Calculated properties

Task: estimate the HSE06 result for Ag2ZnSiTe4 (I-4).
Answer: net moment 0.00 μB per atom

Q: What does DD-r2SCANH with spin-orbit coupling give for tetragonal BeSn<sub>2</sub>Si<sub>2</sub>O<sub>7</sub> (#113)?
A: The calculated band gap is 4.83 eV.

Task: estimate the r2SCAN+rVV10 result for NaLiGa2Te4 (I-4).
Answer: volume 31.7 Å³ per atom

Task: estimate the r2SCAN+U result for a (100)-oriented surface of monoclinic Cu<sub>3</sub>Ge<sub>2</sub>Nb<sub>2</sub>O<sub>12</sub> (#12).
Answer: surface energy 1.51 J/m²

Task: estimate the r2SCAN+rVV10 result for the (01-18) surface of Ga5AlSb5As (P3m1).
Answer: surface energy 0.71 J/m²

Task: estimate the r2SCAN+rVV10 result for orthorhombic K<sub>2</sub>MoO(O<sub>2</sub>)F<sub>4</sub> (#36).
Answer: volume 15.0 Å³ per atom

Task: estimate the r2SCAN+rVV10 result for the (10-1) surface of GdIn7TeSe19 (P21).
Answer: surface energy 0.16 J/m²

Task: estimate the r2SCAN result for monoclinic GaAl<sub>3</sub>N<sub>4</sub> (#8).
Answer: volume 10.7 Å³ per atom

Task: estimate the r2SCAN+U+rVV10 result for Na4Fe3Ge3O12Cl (P-43n).
Answer: largest atomic moment 3.81 μB, magnetisation 0.00 T and lead of parallel spins over the best other order -6 meV per magnetic atom

Task: estimate the r2SCAN result for NaCa2ReO6 (P21/c).
Answer: volume 12.4 Å³ per atom

Task: estimate the r2SCAN result for K4Zn2OS3 (Cm).
Answer: density 2.80 g/cm³, energy above competing phases 46 meV/atom and cohesive energy 3.11 eV/atom

Task: estimate the the study of a defect in HSE06 (with r2SCAN's lattice and size correction) result for F substituting for O in cubic Dy<sub>2</sub>Ge<sub>2</sub>O<sub>7</sub> (remark: 4f levels left out).
Answer: defect's donor level by HSE06, below the conduction-band bottom 0.18 eV, defect's acceptor level by HSE06, above the valence-band top 4.98 eV and defect's deepest level by HSE06, from the nearer band edge 0.18 eV

Q: What does r2SCAN give for orthorhombic MgCuZn (#74)?
A: The volume is 14.8 Å³ per atom.

Q: What does r2SCAN give for orthorhombic BaLaSiO<sub>3</sub>N (#62)?
A: The density is 5.99 g/cm³ and the cohesive energy is 6.28 eV/atom.

Q: What does HSE06 give for rhombohedral ZnNiF<sub>6</sub> (#148)?
A: The calculated least direct gap is 3.69 eV.

Q: What does r2SCAN+U give for the (010) surface of monoclinic TiO (C2/m) (on: cation)?
A: The adsorption energy of CO on a metal or metalloid ion is -3.45 eV, the adsorption energy of H2O on a metal or metalloid ion is -0.62 eV and the adsorption energy of CO on a metal or metalloid ion less that of H2O is -2.83 eV.

Task: estimate the r2SCANh result for orthorhombic Ag<sub>47</sub>BiS<sub>24</sub> (#38).
Answer: volume 21.0 Å³ per atom

Task: estimate the r2SCAN+rVV10 result for a (010)-oriented surface of orthorhombic Li<sub>2</sub>SnTeO<sub>6</sub> (#34) (atoms: as cut).
Answer: semilocal ionisation energy 8.76 eV and semilocal electron affinity 5.64 eV

Task: estimate the r2SCAN result for the (110) As₂Cs₃Lu surface (Ibam, #72).
Answer: surface energy 0.22 J/m²

Task: estimate the r2SCAN result for tetragonal InTi<sub>2</sub>N<sub>2</sub> (#129).
Answer: volume 13.2 Å³ per atom

Q: What does HSE06 give for rhombohedral KPbBiTeO<sub>6</sub> (#148)?
A: The calculated least direct gap is 4.02 eV and the calculated band gap with spin-orbit coupling is 3.89 eV.

Task: estimate the r2SCAN+rVV10 result for the (110) surface of KNaInAlF6 (F-43m).
Answer: semilocal ionisation energy 5.26 eV and semilocal electron affinity 0.79 eV

Task: estimate the r2SCAN result for BiRuS (Pc).
Answer: shear modulus 76 GPa and Young's modulus 190 GPa

Task: estimate the r2SCAN result for monoclinic ZrSnO<sub>3</sub> (#14).
Answer: energy of formation -2.74 eV per atom

Task: estimate the r2SCAN result for a (21-31)-oriented surface of rhombohedral Pd<sub>12</sub>Ag<sub>6</sub>Tl (#148).
Answer: work function 4.73 eV

Task: estimate the r2SCAN result for rhombohedral Tm<sub>6</sub>Ta<sub>5</sub>C<sub>11</sub> (#166).
Answer: shear modulus 165 GPa and Young's modulus 396 GPa

Task: estimate the r2SCAN result for a (0001)-oriented surface of hexagonal Zr<sub>3</sub>C<sub>2</sub>Te (#194).
Answer: work function 4.69 eV

Q: What does r2SCAN give for BaSrCa4Ru8Si8 (P-42m)?
A: The energy of formation is -0.65 eV per atom.

Q: What does r2SCAN+rVV10 give for orthorhombic CdZnSeS (#33)?
A: The volume is 23.5 Å³ per atom.

Q: What does HSE06 with spin-orbit coupling where it matters, averaged at 300 K, over all directions give for SrMgSbCl (P63mc)?
A: The mean hole mass in HSE06 is 0.42 mₑ.

Task: estimate the r2SCAN result for a (111)-oriented surface of tetragonal Zr<sub>2</sub>VSi<sub>2</sub> (#127).
Answer: work function 4.15 eV

Task: estimate the r2SCAN result for cubic AcCoSi (#198).
Answer: bulk modulus 92 GPa